Calculated properties

Formula & Case & Method & Remark & Result \\
\hline
threefold-coordinated Ga with a dangling bond, bonded to two Sb and one O, near the interface of Al2O3 on the Ga-terminated GaSb(001) surface & 0.2 Å into the GaSb from interface 1, the upper cation-terminated (001) face of GaSb against Al2O3, total charge 0, reaction: Ga• + HF → Ga-F + H & RPBE & one path at one site in one model; the released atom ends up bonded, not free; an end point may not be fully relaxed; a higher saddle may be missing; more than one step, with one saddle converged; the path dips below its end; the products have a lower arrangement; not checked against measurements & reverse barrier 0.61 eV \\
a regular Ge-Ge bond near the interface of GeO2 on Ge(001) (model 2) & 0.0 Å into the Ge from interface 1, total charge 0, reaction: Ge-Ge + HF → Ge-F + H-Ge & DFT (r2SCAN) & one path at one site in one model; may include a change elsewhere in the stack; the products have a lower arrangement; not checked against measurements & reverse barrier 1.15 eV; reaction energy 0.68 eV \\
Si dangling bond backed by three C near the nitrided SiO2/4H-SiC interface on the polar faces & 0.7 Å into the 4H-SiC from interface 1, the Si face, (0001), of 4H-SiC against nitrided SiO2, total charge -1, reaction: Si-H → bare Si + H in a nearby bond & HISS & one path at one site in one model; the same calculation in HSE06 missed its lab check & reverse barrier 0.04 eV \\
Si0.5Ge0.5(100)(2×1) with two H per dimer (one on each atom) & etch step (*Si)Si(OH)3 + H2O(g) → *SiH + Si(OH)4(g) (H2O breaking the last Si-Si back bond; once the site has reacted with 2 H2O), initial-state bond distances at the Si site: 1.63, 1.64 and 1.64 Å to O, 2.35 Å to another Si, with the 2.35 Å bond breaking, surface cell of 1.22 nm² & rev-vdW-DF2//r²SCAN+rVV10 & r2SCAN+rVV10 missed its lab check on barriers; may include the relief of strain in an etched pit; one random arrangement of the alloy & Ea,rev (from adsorbed products) 2.17 eV \\
hydroxylated w-ZnO(10-10) (3.0 terminal OH, 3.0 bridging OH and 3.0 H2O per nm²) & reaction O-H* + SiH3(NiPr2) → O-SiH3* + HNiPr2 (first ligand exchange), 1.34 nm² slab cell & rev-vdW-DF2//r²SCAN+rVV10 & r2SCAN+rVV10 missed its lab check on barriers; a higher saddle may lie on the way; a lower path may exist; the saddle covers only a later part of the step; the saddle covers only part of the step; the saddle may be that of another motion & activation energy of the reverse step, largest rise from a minimum to a saddle 0.50 eV \\
Ge dangling bond back-bonded to three Ge atoms near the HfO2/Ge(001) interface & 0.7 Å into the Ge from interface 2, the lower (001) face of Ge against HfO2, total charge 0, reaction: Ge-H + H′2 → Ge-H′ + HH′ & HISS & one path at one site in one model; an end point may not be fully relaxed; more than one step, with one saddle converged; not checked against measurements & reverse barrier 1.44 eV \\
Si(100)-(2×1):Cl with one Cl on each dimer atom & etch step F(g) → F (on its neighbour Si), with the surface's Si-Si (the named bond) parted (the first reaction of F• near the Si-Si dimer bond of (*Si)2(*SiCl)SiCl), lateral cell area of 1.18 nm² & RPBE//r²SCAN+rVV10 & r2SCAN+rVV10 missed its lab check on barriers; a barrierless path may exist; a lower path may exist; another bond may react more easily; its electronic state is in doubt; semilocal DFT tends to lower or remove radicals' barriers; the etchant has already bound at the start; the saddle covers only part of the step; the saddle may be that of another motion & reverse barrier 1.00 eV \\
α-cristobalite SiO2(101) surface with a single-silanol density of 4.9 nm⁻² & reaction O-H* + ZrCp(NMe2)3 → O-Zr(C5H5)(NMe2)2* + HNMe2 (first ligand exchange), 1.63 nm² slab cell & r²SCAN+rVV10 & this method missed its lab check on barriers; a barrierless path may exist; a higher saddle may lie on the way; the saddle covers only a later part of the step; the saddle covers only part of the step & Ea,rev (from adsorbed products) 0.35 eV \\
β-Ga2O3(010) fluorinated to 2.9 terminal F and 8.7 bridging F per nm² & etch step *GaF3 + HCl(g) → *GaF3-Cl + H (on 1 O), where Cl is shared with Ga (HCl splitting its H-Cl bond), periodic slab with a lateral area of 1.37 nm² & r²SCAN+rVV10 & not checked against measurements; other bonds change too; the product isn't quite the equation's; the surface is metastable, as it has a lower form & reverse barrier 1.72 eV \\
H-terminated Ge(100)-(2×1) (one H per dimer atom) & etch step (*Ge)2Ge(OH)2 + H2O(g) + NH3(g) → (*Ge)Ge(OH)3 + *GeH + NH3(g) (H2O breaking the Ge-Ge back bond, with NH3 as the proton's relay; once the site has reacted with 1 H2O), periodic slab with a lateral area of 1.28 nm² & HSE06-D3(BJ)//r²SCAN+rVV10 & r2SCAN+rVV10 missed its lab check on barriers; a barrierless path may exist; a higher saddle may lie on the way; the saddle covers only a later part of the step; the saddle covers only part of the step & Ea,rev (from adsorbed products) 0.94 eV \\
β-Si3N4(0001) with surface group densities of 6.0 nm⁻² for NH2 and 6.0 nm⁻² for NH & etch step (*N)2(*NH)Si(OH) + H2O(g) + NH3(g) → (*N)2Si(OH)2···*NH2 + NH3(g) (H2O adding across the Si-N back bond (to *NH), with NH3 as the proton's relay), periodic slab with a lateral area of 1.50 nm² & rev-vdW-DF2//r²SCAN+rVV10 & r2SCAN+rVV10 missed its lab check on barriers; a higher saddle may lie on the way; a lower path may exist; the saddle covers only a later part of the step; the saddle covers only part of the step & Ea,rev (from adsorbed products) 0.95 eV \\
a Si dangling bond (backed by two O and one Si) near the interface of SiO2 on Si(111) & 1.4 Å into the amorphous SiO2 from interface 1, total charge 0, reaction: Si-H → bare Si + H in a nearby bond & hybrid DFT (HSE06) & one path at one site in one model; the end is hardly a minimum; the products have a lower arrangement; this method missed its lab check & reverse barrier 0.03 eV; reaction energy 3.41 eV \\
an O vacancy near the interface of SiO2 on Si0.5Ge0.5(001) strained to Si & 5.7 Å into the amorphous SiO2 from interface 1, total charge 0, reaction: Si-Si + HF → Si-F + H-Si & r²SCAN+rVV10 & one path at one site in one model; not checked against measurements & reverse barrier 3.73 eV \\
(100)-oriented MgO with a clean surface & ligand transfer O* + SiF4 → O-SiF3* + F*, which hands F to a top Mg atom (originally bonded to 5 O), lateral cell area of 1.41 nm² & ωB97M-V//r²SCAN+rVV10 & not checked against measurements; a higher saddle may lie on the way; a lower path may exist; includes a rearrangement of the surface; the saddle covers only a later part of the step; the saddle covers only part of the step; the saddle may be that of another motion & reverse barrier 0.03 eV \\
a Ge dangling bond (backed by two Si and one Ge) near the interface of SiO2 on relaxed Si0.25Ge0.75(001) & 1.4 Å into the Si0.25Ge0.75 from interface 1, total charge 0, reaction: Ge• + NH3 → Ge-NH2 + H & hybrid DFT (HSE06) & one path at one site in one model; the bonds that change differ from those named; the released atom ends up bonded, not free; an end point may not be fully relaxed; the products have a lower arrangement; not checked against measurements & reverse barrier 0.96 eV \\
LaF3 (0001) & ligand transfer F* + SiHCl(CH3)2 → H* + SiFCl(CH3)2, which hands H to a top La atom (originally bonded to 9 F), lateral cell area of 1.33 nm² & ωB97M-V//r²SCAN+rVV10 & r2SCAN+rVV10 missed its lab check on barriers; a higher saddle may lie on the way; a lower path may exist; the barrier may be largely the molecule's release from another site; the saddle covers only a later part of the step; the saddle covers only part of the step & reverse activation barrier relative to the adsorbed products 0.13 eV \\
bilayer-stepped 4H-SiC(0001), otherwise H-saturated & reaction AlCl3(g) → AlCl2* + Cl* (dissociative adsorption) at two neighbouring atoms of a step's edge (bare C and bare C), 2.62 nm² slab cell & ωB97M-V//r²SCAN+rVV10 & r2SCAN+rVV10 missed its lab check on barriers; a higher saddle may lie on the way; a spin crossing wasn't calculated; the saddle covers only a later part of the step; the saddle covers only part of the step & reverse barrier 0.07 eV \\
fluorinated anatase TiO2(001), with 4.7 terminal F per nm² & etch step *TiF + HCl(g) → *TiF-Cl + H (on 1 O) (HCl splitting its H-Cl bond), 1.28 nm² cell & RPBE//r²SCAN+rVV10 & not checked against measurements; a higher saddle may lie on the way; the saddle covers only a later part of the step; the saddle covers only part of the step & reverse barrier 0.55 eV \\
bare Ir(111) & reaction Hf(NMe2)4 → Hf(NMe2)3* + NMe2* (dissociative adsorption), 1.02 nm² cell & r²SCAN+rVV10 & this method missed its lab check on barriers; a higher saddle may lie on the way; crowded by its periodic images; the saddle covers only a later part of the step; the saddle covers only part of the step & reverse barrier 0.15 eV \\
clean AlAs(001)-c(4×4)β & reaction H2(g) → H* + H* (dissociative adsorption) at the two atoms of one dimer (bare As and bare As), the dimer is the middle one of its block, 1.28 nm² cell & RPBE//r²SCAN+rVV10 & r2SCAN+rVV10 missed its lab check on barriers; other bonds change too & reverse barrier 0.82 eV \\
GaN(0001), with three F for every four top Ga atoms & etch step *GaF + *N + HF(g) + H2O(g) → *GaF-F + *N-H + H2O(g), where F is shared with Ga (HF splitting its H-F bond over GaF and N, with H2O as the proton's relay), at a site where one N atom starts bonded to Ga at 1.95, Ga at 1.97, Ga at 1.98, Ga at 1.99 Å, 1.05 nm² cell & ωB97M-V//r²SCAN+rVV10 & not checked against measurements; a barrierless path may exist; a higher saddle may lie on the way; a lower path may exist; other bonds change too; the barrier may be largely the molecule's release from another site; the polar slab has an unscreened field; the product isn't quite the equation's; the saddle covers only a later part of the step; the saddle covers only part of the step & reverse activation barrier relative to the adsorbed products 1.43 eV \\
bare InP(110) surface & reaction CBr4(g) → CBr3* + Br* (dissociative adsorption; CBr3 goes to the P atom and Br to the In atom) at two top atoms that face each other across a trough (bare In and bare P), 1.47 nm² slab cell & RPBE//r²SCAN+rVV10 & r2SCAN+rVV10 missed its lab check on barriers; its electronic state is in doubt; other bonds change too & reverse barrier 1.54 eV \\
amorphous Ta2O5 with an areal OH density of 4.7 groups/nm² & reaction O-Zr(C5H5)(NMe2)2* + H2O → O-Zr(C5H5)(NMe2)(OH)* + HNMe2 (co-reactant's ligand exchange; following O-H* + ZrCp(NMe2)3 → O-Zr(C5H5)(NMe2)2* + HNMe2; the grafted Zr is bonded to one O of the surface; one surface proton has also moved), 1.27 nm² slab cell & ωB97M-V//r²SCAN+rVV10 & r2SCAN+rVV10 missed its lab check on barriers; a barrierless path may exist; a lower path may exist; one patch of a glass that a learned potential made; other bonds change too; the starting surface has a lower form & Ea,rev (from adsorbed products) 1.80 eV; overall activation energy, largest rise from any state to a later one, with desorption included 0.68 eV \\
O vacancy near the amorphous Al2O3/amorphous SiO2 interface & 6.1 Å into the amorphous SiO2 from interface 1, total charge 0, reaction: among the atoms of Si-Si + a free H atom, a step that forms Si-H & DFT (r2SCAN) & one path at one site in one model; a more direct path may be much lower; may include a change elsewhere in the stack; not checked against measurements & reverse barrier 3.45 eV \\